Simulation summary

Calculations on a neutral platinum vacancy defect in tetragonal NbRu2Pt [#123] (32 atoms/cell) with r²SCAN yield a N(E) within ~0.4 eV of EF of 0.768 states/eV per atom.
Calculations on triclinic SrAu10Zn2 [#2] with HSE06 yield a N(E) within ~0.4 eV of EF of 0.247 states/eV per atom.
Calculations on Zr substituting for Sr in cubic perovskite SrFeO3 [Pm-3m] (1 in 7) with r²SCAN yield a N(E) within ~0.4 eV of EF of 0.205 states/eV per atom, a spin polarization P close to the Fermi level of 0.35 %, a total spin moment per cell of 29.19 μ_B and a largest on-site spin moment of 3.544 μ_B.
With r²SCAN, we obtain for neutral titanium on the tantalum site (site 1 of 2) in rhombohedral TiTaC [#160] (24 atoms/cell) a N(E) within ~0.4 eV of EF of 0.600 states/eV per atom.